DFT results

[r2SCAN] tetragonal PtO, Cᵢ: binding energy Eb of one inserted C atom = -2.26 eV, volume occupied by a single inserted C atom = 14.1 Å^3, change in total cell magnetisation on addition of one carbon atom = 0.00 Bohr magnetons
[r2SCAN] wurtzite-derived MnGeN₂, Cᵢ (remark: with the framework broken): binding energy Eb of one inserted C atom = -3.04 eV
[r2SCAN] platinum silver silicide (Pt₅AgSi) (space group P4/mmm), Cᵢ: binding energy Eb of one inserted C atom = -1.70 eV, volume occupied by a single inserted C atom = 8.9 Å^3, change in total cell magnetisation on addition of one carbon atom = 0.00 Bohr magnetons
[r2SCAN] intermetallic Co₂Pd₃ (space group R3̄m), Cᵢ: binding energy Eb of one inserted C atom = -0.36 eV, volume occupied by a single inserted C atom = 6.7 Å^3, change in total cell magnetisation on addition of one carbon atom = -1.07 Bohr magnetons
[r2SCAN] intermetallic CoAl₃ (space group C2/m), Cᵢ: binding energy Eb of one inserted C atom = -2.01 eV, volume occupied by a single inserted C atom = -0.9 Å^3, change in total cell magnetisation on addition of one carbon atom = 0.00 Bohr magnetons
[r2SCAN] strontium lanthanum nickel boride (SrLaNi₈B₂) (space group P6/mmm), Cᵢ: binding energy Eb of one inserted C atom = -0.54 eV, volume occupied by a single inserted C atom = 9.6 Å^3, change in total cell magnetisation on addition of one carbon atom = 0.00 Bohr magnetons
[r2SCAN] manganese iron germanide (Mn₃Fe₂Ge₃) (space group P6₃/mcm), Cᵢ: binding energy Eb of one inserted C atom = -0.43 eV, volume occupied by a single inserted C atom = -3.6 Å^3, change in total cell magnetisation on addition of one carbon atom = -3.19 Bohr magnetons
[r2SCAN] intermetallic SrAg₉Ga₂ (space group I4₁/amd), Cᵢ: binding energy Eb of one inserted C atom = -2.75 eV, volume occupied by a single inserted C atom = 5.3 Å^3, change in total cell magnetisation on addition of one carbon atom = 0.00 Bohr magnetons
[r2SCAN] KNi2Si (space group Pmmn), interstitial C: binding energy Eb of one inserted C atom = -1.26 eV, volume occupied by a single inserted C atom = 11.0 Å^3, change in total cell magnetisation on addition of one carbon atom = 0.00 Bohr magnetons
[r2SCAN] zirconium copper oxide (Zr₃Cu₃O) (space group Fd3̄m), Cᵢ: binding energy Eb of one inserted C atom = 1.47 eV, volume occupied by a single inserted C atom = 6.9 Å^3, change in total cell magnetisation on addition of one carbon atom = 0.00 Bohr magnetons
[r2SCAN] NbAsTe (space group Immm), Cᵢ: binding energy Eb of one inserted C atom = -2.64 eV, volume occupied by a single inserted C atom = 21.3 Å^3, change in total cell magnetisation on addition of one carbon atom = 0.00 Bohr magnetons
[r2SCAN] platinum boride (Pt₁₃B₂) (space group P1̄), Cᵢ: binding energy Eb of one inserted C atom = -1.54 eV, volume occupied by a single inserted C atom = 6.3 Å^3, change in total cell magnetisation on addition of one carbon atom = 0.00 Bohr magnetons
[r²SCAN+rVV10] luzonite-type In₃GaAs₄ (space group P4̄3m), Cᵢ: binding energy Eb of one inserted C atom = -4.70 eV, volume occupied by a single inserted C atom = 22.8 Å^3, change in total cell magnetisation on addition of one carbon atom = 1.93 Bohr magnetons
[r2SCAN] aluminum germanide (Al₈Ge) (space group I4/mmm), Cᵢ (remark: sensitive to the k-mesh): binding energy Eb of one inserted C atom = -1.33 eV
[r2SCAN] Sc8ZrN6 (space group R-3), interstitial C: binding energy Eb of one inserted C atom = 2.05 eV, volume occupied by a single inserted C atom = -0.1 Å^3, change in total cell magnetisation on addition of one carbon atom = 0.00 Bohr magnetons
[r2SCAN] nickel germanide (NiGe₆₄) (space group R3̄m), Cᵢ (remark: with the framework broken): binding energy Eb of one inserted C atom = -3.59 eV
[r2SCAN] HfTi5C4 (space group C2/m), interstitial C: binding energy Eb of one inserted C atom = 2.49 eV, volume occupied by a single inserted C atom = 1.0 Å^3, change in total cell magnetisation on addition of one carbon atom = 0.00 Bohr magnetons
[r²SCAN+rVV10] barium zinc bismuth arsenide (BaZnBiAs) (space group I4/mmm), Cᵢ: binding energy Eb of one inserted C atom = -3.19 eV, volume occupied by a single inserted C atom = 17.5 Å^3, change in total cell magnetisation on addition of one carbon atom = 1.03 Bohr magnetons
[r2SCAN] Zr3Ta2C5 (space group R-3m), interstitial C: binding energy Eb of one inserted C atom = -3.94 eV, volume occupied by a single inserted C atom = 7.4 Å^3, change in total cell magnetisation on addition of one carbon atom = 0.00 Bohr magnetons
[r2SCAN] GeSiS₄ (space group I4̄), Cᵢ (remark: with one S atom pushed out of its site, with the framework broken): binding energy Eb of one inserted C atom = -2.89 eV
[r2SCAN] nickel germanide (Ni₅Ge₂) (space group P6₃cm), Cᵢ: binding energy Eb of one inserted C atom = -1.66 eV, volume occupied by a single inserted C atom = 8.2 Å^3, change in total cell magnetisation on addition of one carbon atom = 0.00 Bohr magnetons
[r2SCAN] intermetallic Pt₇Ag₃ (space group Amm2), Cᵢ: binding energy Eb of one inserted C atom = -1.17 eV, volume occupied by a single inserted C atom = 9.0 Å^3, change in total cell magnetisation on addition of one carbon atom = 0.00 Bohr magnetons
[PBEsol] hafnium zirconium nickel silicide (Hf₂ZrNi₄Si₄) (space group Immm), Cᵢ: binding energy Eb of one inserted C atom = -2.13 eV, volume occupied by a single inserted C atom = 7.9 Å^3, change in total cell magnetisation on addition of one carbon atom = 0.00 Bohr magnetons
[r2SCAN] orthorhombic MgSiN₂, Cᵢ (remark: with the framework broken): binding energy Eb of one inserted C atom = -5.60 eV
[r2SCAN] intermetallic Hf₃Pd₁₂Cd (space group P4/mmm), Cᵢ: binding energy Eb of one inserted C atom = -1.82 eV, volume occupied by a single inserted C atom = 7.4 Å^3, change in total cell magnetisation on addition of one carbon atom = 0.00 Bohr magnetons
[r2SCAN] monoclinic Ga₂Se₃, Cᵢ: binding energy Eb of one inserted C atom = -3.64 eV, volume occupied by a single inserted C atom = 14.2 Å^3, change in total cell magnetisation on addition of one carbon atom = 0.00 Bohr magnetons
[r2SCAN] scandium oxide (Sc₂O₃) (space group R3̄c), Cᵢ: binding energy Eb of one inserted C atom = -6.32 eV, volume occupied by a single inserted C atom = 5.8 Å^3, change in total cell magnetisation on addition of one carbon atom = 0.00 Bohr magnetons
[r2SCAN] ZrTiN2 (space group R-3m), interstitial C: binding energy Eb of one inserted C atom = -4.03 eV, volume occupied by a single inserted C atom = 11.7 Å^3, change in total cell magnetisation on addition of one carbon atom = 0.00 Bohr magnetons
[r2SCAN] Ti₅Al₂C₃ MAX phase, Cᵢ: binding energy Eb of one inserted C atom = -0.90 eV, volume occupied by a single inserted C atom = 3.0 Å^3, change in total cell magnetisation on addition of one carbon atom = 0.00 Bohr magnetons
[r2SCAN] intermetallic Ta₆V₇ (space group R3̄m), Cᵢ: binding energy Eb of one inserted C atom = 0.55 eV, volume occupied by a single inserted C atom = 7.2 Å^3, change in total cell magnetisation on addition of one carbon atom = 0.00 Bohr magnetons
[r2SCAN] intermetallic Ca₂Ga₃ (space group Fdd2), Cᵢ (remark: sensitive to the k-mesh): binding energy Eb of one inserted C atom = -1.78 eV
[r2SCAN] intermetallic Co₁₃Pt₃ (space group P6̄m2), Cᵢ: binding energy Eb of one inserted C atom = -1.13 eV, volume occupied by a single inserted C atom = 5.0 Å^3, change in total cell magnetisation on addition of one carbon atom = -1.33 Bohr magnetons